First-principles data

Na2NiN6H14 (I4/m, #87) / r2SCAN+rVV10 / Ni 3d PDOS per atom integrated over occupied states 8.6 / occupied Ni 3d band center relative to the valence band maximum -0.89 eV / N 2p PDOS per atom integrated over occupied states 4.4 / occupied N 2p band center relative to the valence band maximum -5.19 eV / H 1s PDOS per atom integrated over occupied states 0.5 / occupied H 1s band center relative to the valence band maximum -7.60 eV
Co2BaSbF8 (P-1, #2) / r2SCAN+U / formation energy -2.51 eV/atom
RhCrZr2 (P4/mmm, #123) / DFT-r2SCAN / CIE 1976 lightness 79 / a* 4 / b* value 6 / C*ab 8
TiLa2S5 (Pnma, #62) / DFT-r2SCAN / hole effective mass along the c axis 0.41 m₀ / mh* (∥ b) 0.53 m₀ / effective hole mass parallel to a 1.6 m₀
Ti2InC (P63/mmc) / DFT-r2SCAN / In quadrupolar coupling constant CQ (absolute value) 448 MHz / highest nuclear quadrupole resonance frequency of indium 74.6 MHz / principal component of the electric field gradient at the carbon site 0.22 ×10²¹ V/m² / (Vxx − Vyy)/Vzz at the C site 0.00
α-magnesium pyrovanadate (P2_1/c, #14) / r2SCAN shifted to the HSE06 gap / refractive index for 589 nm light polarised at an angle of 37° to the a-axis 2.01 / n (λ = 589 nm, E at 48° to c) 2.06 / nb(589 nm) 2.08
Cd4Al6O12Se (I-43m) / DFT-r2SCAN / m*_DOS (electrons) 0.38 m₀ / conduction band effective density of states Nc at 300 K 5.8e+18 cm⁻³ / energy distance from the lowest conduction band to the next 2.81 eV / effective mass of holes 22 m₀ / density of states effective mass of holes 32 m₀ / Nv at 300 K 4.6e+21 cm⁻³
Bi2Co3Se2 (C2/m, #12) / DFT-HSE06 / calculated E_gap 0.00 eV
IrRh3La2Si4 (P-4m2, #115) / DFT-r2SCAN / unscreened free-carrier plasma energy ħω_p 3.96 eV / smallest eigenvalue of the unscreened plasma frequency tensor 3.32 eV / lowest plasmon frequency 15.17 eV / solar absorptivity of the opaque material 47 % / visible light transmission (VLT) through a 10 nm film 32 % / width of the hyperbolic frequency range 0.00 eV
FeCl4 (Cmmm) / r2SCAN+U+rVV10 / volume 22.7 Å^3/atom
TcLiRbBr6 (P-31c, #163) / r2SCAN+rVV10 / electron effective mass 9.30 m₀
RhSc2Si2 (P4/mbm, #127) / DFT-r2SCAN / principal component of the electric field gradient at the silicon site 2.35 ×10²¹ V/m² / (Vxx − Vyy)/Vzz at the Si site 0.73
InIrMg2Ba (P4/mmm, #123) / DFT-r2SCAN / reflectance at a wavelength of 450 nm 48 % / reflectance at a wavelength of 550 nm 44 % / reflectance at a wavelength of 633 nm 39 % / reflectance at a wavelength of 650 nm 39 %
sodium hexachlorohafnate (Na2HfCl6) (R-3, #148) / r2SCAN+rVV10 / hole effective mass in the ab plane 3.8 m₀ / hole effective mass along the c axis 0.81 m₀
AgAu2AlTe4 (I-42m) / r2SCAN+rVV10 / unscreened free-carrier plasma energy ħω_p 3.32 eV / smallest eigenvalue of the unscreened plasma frequency tensor 3.09 eV / lowest plasmon frequency 1.87 eV / optical transparency window width ΔE above the plasmon 0.00 eV / solar absorptivity of the opaque material 56 % / visible light transmission (VLT) through a 10 nm film 84 %
BaSrTi2OSe2F2 (I4mm) / DFT-r2SCAN / Se 4p PDOS per atom integrated over occupied states 5.0 / centroid of the occupied Se 4p PDOS (EF = 0) -4.79 eV / F 2p PDOS per atom integrated over occupied states 5.7 / centroid of the occupied F 2p PDOS (EF = 0) -7.49 eV
Ac2YRb3S6 (C2/m, #12) / DFT-HSE06 / calculated E_gap 3.59 eV
InBi2Rb3S6 (C2/m, #12) / r2SCAN+rVV10 / effective mass of electrons along the crystallographic a axis 0.23 m₀ / electron effective mass along the b axis 0.24 m₀ / effective electron mass along c* 5.2 m₀
MnBa4As4 (P4_2/nmc, #137) / r2SCAN+rVV10 / calculated E_CBM − E_VBM in the gapped spin channel 1.04 eV
Sn2InPd4Ca (R-3m, #166) / DFT-r2SCAN / worst-axis resistivity scaling figure of merit ρ0 × λ 16.3 ×10⁻¹⁶ Ω m²
La2Ni3IrAs4 (P-4m2), 193Ir Mössbauer spectrum / DFT-r2SCAN / Ir IS vs. Ir metal -0.80 mm/s
Sn2Al3AuSc3 (P-62m, #189) / DFT-r2SCAN (remark: metallic, and in good metals electrons carry most of the heat) / ratio of bulk to shear moduli (K/G) 2.23 / longitudinal wave speed cL 4.85 km/s / transverse acoustic velocity 2.57 km/s / Debye velocity 2.87 km/s / Debye temperature 315 K / amorphous limit of the lattice thermal conductivity 0.75 W/mK
Rh4NiY2B4 (Fmmm, #69) / DFT-r2SCAN / DOS at EF 0.37 per eV per atom
Al3Y10Sb3 (P-62m, #189) / DFT-r2SCAN / mean Y Bader volume 20.2 Å³ / mean Al Bader volume 38.4 Å³ / mean Sb Bader volume 40.7 Å³